Computed values

melt-quenched amorphous aluminum hafnium oxide (Al₀.₇₁Hf₀.₂₉O₁.₆₄₅); r2SCAN+rVV10 (remark: a learned potential made the glass; this method failed its lab check; its conductivities tend to be low); vibrational thermal conductivity at 100 K in the Allen–Feldman model: 0.401 W m⁻¹ K⁻¹; vibrational thermal conductivity at 150 K in the Allen–Feldman model: 0.618 W m⁻¹ K⁻¹; vibrational thermal conductivity at 200 K in the Allen–Feldman model: 0.794 W m⁻¹ K⁻¹; vibrational thermal conductivity at 250 K in the Allen–Feldman model: 0.928 W m⁻¹ K⁻¹; vibrational thermal conductivity at 400 K in the Allen–Feldman model: 1.16 W m⁻¹ K⁻¹; vibrational thermal conductivity at 500 K in the Allen–Feldman model: 1.24 W m⁻¹ K⁻¹
melt-quenched amorphous ITZO (Sn:Zn:In = 49:26:25); r2SCAN+rVV10 (remark: a learned potential made the glass; this method failed its lab check; its conductivities tend to be low); vibrational thermal conductivity at 100 K in the Allen–Feldman model: 0.444 W m⁻¹ K⁻¹; vibrational thermal conductivity at 150 K in the Allen–Feldman model: 0.582 W m⁻¹ K⁻¹; vibrational thermal conductivity at 200 K in the Allen–Feldman model: 0.676 W m⁻¹ K⁻¹; vibrational thermal conductivity at 250 K in the Allen–Feldman model: 0.741 W m⁻¹ K⁻¹; vibrational thermal conductivity at 400 K in the Allen–Feldman model: 0.842 W m⁻¹ K⁻¹; vibrational thermal conductivity at 500 K in the Allen–Feldman model: 0.872 W m⁻¹ K⁻¹
melt-quenched amorphous Ge-Te-Se-As (29 at.% Te, 22 at.% Se and 7 at.% As, balance Ge); r2SCAN+rVV10 (remark: a learned potential made the glass; this method failed its lab check; its conductivities tend to be low); vibrational thermal conductivity at 100 K in the Allen–Feldman model: 0.148 W m⁻¹ K⁻¹; vibrational thermal conductivity at 150 K in the Allen–Feldman model: 0.155 W m⁻¹ K⁻¹; vibrational thermal conductivity at 200 K in the Allen–Feldman model: 0.158 W m⁻¹ K⁻¹; vibrational thermal conductivity at 250 K in the Allen–Feldman model: 0.160 W m⁻¹ K⁻¹; vibrational thermal conductivity at 400 K in the Allen–Feldman model: 0.162 W m⁻¹ K⁻¹; vibrational thermal conductivity at 500 K in the Allen–Feldman model: 0.162 W m⁻¹ K⁻¹
melt-quenched amorphous lanthanum titanium oxide (La₀.₅₁Ti₀.₄₉O₁.₇₄₅); r2SCAN+rVV10 (remark: a learned potential made the glass; this method failed its lab check; its conductivities tend to be low); vibrational thermal conductivity at 100 K in the Allen–Feldman model: 0.405 W m⁻¹ K⁻¹; vibrational thermal conductivity at 150 K in the Allen–Feldman model: 0.554 W m⁻¹ K⁻¹; vibrational thermal conductivity at 200 K in the Allen–Feldman model: 0.662 W m⁻¹ K⁻¹; vibrational thermal conductivity at 250 K in the Allen–Feldman model: 0.740 W m⁻¹ K⁻¹; vibrational thermal conductivity at 400 K in the Allen–Feldman model: 0.865 W m⁻¹ K⁻¹; vibrational thermal conductivity at 500 K in the Allen–Feldman model: 0.903 W m⁻¹ K⁻¹
melt-quenched amorphous (Hf₀.₆₄Si₀.₃Ti₀.₀₆)O₂; r2SCAN+rVV10 (remark: a learned potential made the glass; this method failed its lab check; its conductivities tend to be low); vibrational thermal conductivity at 600 K in the Allen–Feldman model: 0.796 W m⁻¹ K⁻¹
melt-quenched amorphous Te-Ge-Se-S (32 at.% Ge, 13 at.% Se and 5 at.% S, balance Te); r2SCAN+rVV10 (remark: a learned potential made the glass; this method failed its lab check; its conductivities tend to be low); vibrational thermal conductivity at 100 K in the Allen–Feldman model: 0.120 W m⁻¹ K⁻¹; vibrational thermal conductivity at 150 K in the Allen–Feldman model: 0.125 W m⁻¹ K⁻¹; vibrational thermal conductivity at 200 K in the Allen–Feldman model: 0.127 W m⁻¹ K⁻¹; vibrational thermal conductivity at 250 K in the Allen–Feldman model: 0.128 W m⁻¹ K⁻¹; vibrational thermal conductivity at 400 K in the Allen–Feldman model: 0.129 W m⁻¹ K⁻¹; vibrational thermal conductivity at 500 K in the Allen–Feldman model: 0.129 W m⁻¹ K⁻¹
melt-quenched amorphous silicon aluminum oxide (Si₀.₇₂Al₀.₂₈O₁.₈₆); r2SCAN+rVV10 (remark: a learned potential made the glass; this method failed its lab check; its conductivities tend to be low); vibrational thermal conductivity at 100 K in the Allen–Feldman model: 0.452 W m⁻¹ K⁻¹; vibrational thermal conductivity at 150 K in the Allen–Feldman model: 0.639 W m⁻¹ K⁻¹; vibrational thermal conductivity at 200 K in the Allen–Feldman model: 0.770 W m⁻¹ K⁻¹; vibrational thermal conductivity at 250 K in the Allen–Feldman model: 0.866 W m⁻¹ K⁻¹; vibrational thermal conductivity at 400 K in the Allen–Feldman model: 1.04 W m⁻¹ K⁻¹; vibrational thermal conductivity at 500 K in the Allen–Feldman model: 1.10 W m⁻¹ K⁻¹
amorphous Ge41As20Sn8Te31; r2SCAN+rVV10 (remark: a learned potential made the glass; this method failed its lab check; its conductivities tend to be low); vibrational thermal conductivity at 600 K in the Allen–Feldman model: 0.184 W m⁻¹ K⁻¹
melt-quenched amorphous In-Zr-Hf-O (cation ratio In:Zr:Hf = 80:12:8); r2SCAN+rVV10 (remark: a learned potential made the glass; this method failed its lab check; its conductivities tend to be low); vibrational thermal conductivity at 600 K in the Allen–Feldman model: 0.947 W m⁻¹ K⁻¹
amorphous Ta50Zr30La20 oxide; r2SCAN+rVV10 (remark: a learned potential made the glass; this method failed its lab check; its conductivities tend to be low); vibrational thermal conductivity at 100 K in the Allen–Feldman model: 0.385 W m⁻¹ K⁻¹; vibrational thermal conductivity at 150 K in the Allen–Feldman model: 0.526 W m⁻¹ K⁻¹; vibrational thermal conductivity at 200 K in the Allen–Feldman model: 0.630 W m⁻¹ K⁻¹; vibrational thermal conductivity at 250 K in the Allen–Feldman model: 0.705 W m⁻¹ K⁻¹; vibrational thermal conductivity at 400 K in the Allen–Feldman model: 0.826 W m⁻¹ K⁻¹; vibrational thermal conductivity at 500 K in the Allen–Feldman model: 0.864 W m⁻¹ K⁻¹
melt-quenched amorphous silicon calcium phosphorus oxide (Si₀.₅₁Ca₀.₃₁P₀.₁₈O₁.₇₈); r2SCAN+rVV10 (remark: a learned potential made the glass; this method failed its lab check; its conductivities tend to be low); vibrational thermal conductivity at 600 K in the Allen–Feldman model: 0.854 W m⁻¹ K⁻¹
melt-quenched amorphous aluminum zirconium magnesium oxide (Al₀.₆Zr₀.₂₆Mg₀.₁₄O₁.₅₆); r2SCAN+rVV10 (remark: a learned potential made the glass; this method failed its lab check; its conductivities tend to be low); vibrational thermal conductivity at 600 K in the Allen–Feldman model: 1.45 W m⁻¹ K⁻¹